DFT results

With optPBE-vdW, we obtain for Hf3Ti4N7 (space group R-3m) an electronic DOS in a window of about ±0.4 eV centered on the Fermi energy of 0.377 states/eV per atom.
With mBEEF, we obtain for 1T-NbS2 an electronic DOS in a window of about ±0.4 eV centered on the Fermi energy of 0.518 states/eV per atom.
Calculations on WTiIr2O8 (space group Cmm2, no. 35) with GGA-PBEsol yield an electronic DOS in a window of about ±0.4 eV centered on the Fermi energy of 0.084 states/eV per atom.
Calculations on Nb substituting for Ta in TiTa2B4 (space group Immm) (1 in 10) with r²SCAN yield an electronic DOS in a window of about ±0.4 eV centered on the Fermi energy of 0.183 states/eV per atom.
With GGA-PBEsol, we obtain for molybdenum-site antimony in TiMoN (space group P4/nmm, no. 129) (1 in 8) an electronic DOS in a window of about ±0.4 eV centered on the Fermi energy of 0.597 states/eV per atom.
With GGA-PBEsol, we obtain for a neutral germanium vacancy defect in ordered BaSn0.5Ge0.5 (space group P21/m, no. 11) (32-atom cell) an electronic DOS in a window of about ±0.4 eV centered on the Fermi energy of 0.565 states/eV per atom.
With vdW-DF-C09, we obtain for Ti4TaV3C4 (space group R3m) an electronic DOS in a window of about ±0.4 eV centered on the Fermi energy of 0.815 states/eV per atom.
Calculations on Ti8N4O (space group P-4m2, no. 115) with rMS-RPBEl yield an electronic DOS in a window of about ±0.4 eV centered on the Fermi energy of 0.583 states/eV per atom.
With GGA-PBEsol, we obtain for a neutral lanthanum vacancy defect in LaPdAuSn2 (space group P-1, no. 2) (30-atom cell) an electronic DOS in a window of about ±0.4 eV centered on the Fermi energy of 0.467 states/eV per atom.
With HSE, we obtain for Zn substituting for Al in Sc4Cu2GaAl (space group R-3m) (1 in 4) an electronic DOS in a window of about ±0.4 eV centered on the Fermi energy of 0.467 states/eV per atom.
Calculations on iridium-site nickel in Cu3Au-type TiIr3 (1 in 24) with HSE yield an electronic DOS in a window of about ±0.4 eV centered on the Fermi energy of 0.505 states/eV per atom.
With r²SCAN, we obtain for a neutral hafnium vacancy defect (next to 2 C and 4 N) in Hf3TaC2N2 (space group Cmmm, no. 65) (32-atom cell) an electronic DOS in a window of about ±0.4 eV centered on the Fermi energy of 0.219 states/eV per atom.
Calculations on a neutral lanthanum antisite on the platinum site (site 2 of 5) in La2Pt8P (space group Cm, no. 8) (33-atom cell) with r2SCAN+SOC yield an electronic DOS in a window of about ±0.4 eV centered on the Fermi energy of 0.486 states/eV per atom.
Calculations on a neutral vanadium antisite on the tungsten site in ZrV4W (space group F-43m, no. 216) (24-atom cell) with HSE yield an electronic DOS in a window of about ±0.4 eV centered on the Fermi energy of 1.025 states/eV per atom.
Calculations on neutral interstitial carbon in LaZnAl (space group C2/m, no. 12) (24-atom cell) with r²SCAN yield an electronic DOS in a window of about ±0.4 eV centered on the Fermi energy of 0.465 states/eV per atom.
With r2SCAN+D3(BJ), we obtain for hafnium-site lanthanum in Hf2TiSe4Te2 (space group C2/m, no. 12) (1 in 6) an electronic DOS in a window of about ±0.4 eV centered on the Fermi energy of 0.242 states/eV per atom.
With SG4, we obtain for gold-site indium in Y2Rh3Au (space group R-3m, no. 166) (1 in 4) an electronic DOS in a window of about ±0.4 eV centered on the Fermi energy of 0.800 states/eV per atom.
With GGA-PBEsol, we obtain for germanium-site arsenic (site 1 of 4) in LaYNi2Ge4 (space group C2, no. 5) (1 in 16) an electronic DOS in a window of about ±0.4 eV centered on the Fermi energy of 0.418 states/eV per atom.
Calculations on Zn substituting for Ga (10-fold site) in CaAg6Ga4 (space group P-6m2) (25% Zn) with TPSS yield an electronic DOS in a window of about ±0.4 eV centered on the Fermi energy of 0.354 states/eV per atom.
Calculations on vanadium-site chromium in VMoRu (space group P4/nmm, no. 129) (1 in 8) with r2SCAN+rVV10 yield an electronic DOS in a window of about ±0.4 eV centered on the Fermi energy of 0.738 states/eV per atom.
With r2SCAN+rVV10, we obtain for CoNiAs (space group F-43m, no. 216) an electronic DOS in a window of about ±0.4 eV centered on the Fermi energy of 0.691 states/eV per atom.
With OFR2, we obtain for a neutral gallium vacancy defect in Ba3GaO5 (space group I4/mcm, no. 140) (36-atom cell) an electronic DOS in a window of about ±0.4 eV centered on the Fermi energy of 0.759 states/eV per atom.
Calculations on magnesium-site lithium (next to 8 Mg and 6 Zn) in Mg4Zn3 (space group R-3, no. 148) (1 in 16) with EV93 yield an electronic DOS in a window of about ±0.4 eV centered on the Fermi energy of 0.297 states/eV per atom.
With r2SCAN+D4, we obtain for a neutral Ba interstitial in Ba5Al6 (space group P-6m2) (33-atom cell) an electronic DOS in a window of about ±0.4 eV centered on the Fermi energy of 0.552 states/eV per atom.
Calculations on a neutral zinc vacancy defect in V2ZnN (space group R-3m, no. 166) (28-atom cell) with DFT-LDA yield an electronic DOS in a window of about ±0.4 eV centered on the Fermi energy of 0.684 states/eV per atom.
Calculations on cobalt at a substitutional site in fcc Fe (space group Fm-3m, no. 225) (3.7% Co) with r²SCAN yield an electronic DOS in a window of about ±0.4 eV centered on the Fermi energy of 0.884 states/eV per atom, a spin polarisation of the electronic states near the Fermi level of -67.40 %, a total spin moment per cell of 75.4 μ_B and a highest spin magnetic moment among all atomic sites of 2.932 μ_B.
Calculations on Nb3GaC2 (space group P63/mmc, no. 194) with HSE yield an electronic DOS in a window of about ±0.4 eV centered on the Fermi energy of 0.207 states/eV per atom.
Calculations on hafnium-site tungsten (site 2 of 4) in ordered Hf0.875Ti0.125C (space group R-3m, no. 166) (1 in 21) with GGA-PBEsol yield an electronic DOS in a window of about ±0.4 eV centered on the Fermi energy of 0.182 states/eV per atom.
Calculations on zinc-site aluminum in Mn4ZnN3 (space group P63/mmc, no. 194) (16.7% Al) with GGA-PBEsol yield an electronic DOS in a window of about ±0.4 eV centered on the Fermi energy of 0.631 states/eV per atom, a spin polarisation of the electronic states near the Fermi level of -21.60 %, a total spin moment per cell of 49.55 μ_B and a highest spin magnetic moment among all atomic sites of 2.273 μ_B.
With r²SCAN, we obtain for a neutral molybdenum vacancy defect in MoNi9Ga2 (space group P4/mmm, no. 123) (48-atom cell) an electronic DOS in a window of about ±0.4 eV centered on the Fermi energy of 0.689 states/eV per atom, a spin polarisation of the electronic states near the Fermi level of -28.49 %, a total spin moment per cell of 4.855 μ_B and a highest spin magnetic moment among all atomic sites of 0.268 μ_B.
With r2SCAN+rVV10, we obtain for SnGe2Si4 (space group P1, no. 1) an electronic DOS in a window of about ±0.4 eV centered on the Fermi energy of 0.088 states/eV per atom.
With r2SCAN-L, we obtain for Sn substituting for In (site 1 of 4) in CaY2In9 (space group P4/mmm) (1 in 18) an electronic DOS in a window of about ±0.4 eV centered on the Fermi energy of 0.473 states/eV per atom.